Calculated properties

Crystal; Space group; Functional; Bulk modulus B [GPa]
lithium barium phosphide (LiBaP); P4/nmm; SevenNet-l3i5 (machine-learned potential); 36
indium lead fluoride (In2PbF4); I4/mmm; rVV10; 29
Ga5AlAs4N2; P3m1; GGA-PBEsol; 83
silver cadmium oxide (Ag2CdO4); I41/a; GGA-PBEsol; 120
YRh4P3; P4/mmm; PET-MAD-S 1.6 (machine-learned potential); 170
Ca2SCl2; P-3m1; PET-OMat-S+D3(BJ) (machine-learned potential); 26
intermetallic NiPtSn2; P-3m1; HSE; 134
ordered Sc0.2Al0.8N; I-4m2; PET-MAD-S 1.6+D3(BJ) (machine-learned potential); 188
In4TeSe2S; Cm; rVV10; 26
lanthanum palladium nickel antimonide (La2PdNiSb2); P-6m2; GGA-PBEsol; 89
intermetallic RuNiCu; I4mm; SevenNet-0 (machine-learned potential); 180
Ni2InSn; P4/mmm; PET-OMat-S (machine-learned potential); 113
intermetallic TaMo; Cmmm; PET-OMAD-S (machine-learned potential); 218
Ti2WC2Si; P63mc; GGA-PBEsol; 229
ruthenium platinum phosphide (RuPtP); F-43m; PET-OMAD-S (machine-learned potential); 245
vanadium zinc nitride (V2ZnN); R-3m; GGA-PBEsol; 184
intermetallic BaPtGaSn2; Imm2; GGA-PBEsol; 70
titanium niobium silicide (TiNb2Si2); P4/mbm; PET-OMat-S (machine-learned potential); 174
ZrNH; F-43m; r²SCAN; 203
Hg7S6Se; R3m; Stillinger-Weber (force field); 66
titanium nitride (Ti3N); P6322; MACE-MPA-0 (machine-learned potential); 137
intermetallic TaRhCu2; I-4m2; GGA-PBEsol; 226
barium cobalt iridium oxide (BaCoIrO6); P312; GGA-PBEsol; 100
Nb3IrPd2; P4/mmm; PET-OMat-S (machine-learned potential); 196